{"compound": "Co3Ge2", "space_group": "Cmcm", "method": "r2SCAN meta-GGA", "net magnetic moment μ [μB/atom]": 0.27}
{"compound": "spinel HgCr2O4", "method": "r2SCAN+U", "net magnetic moment μ [μB/atom]": 0.86}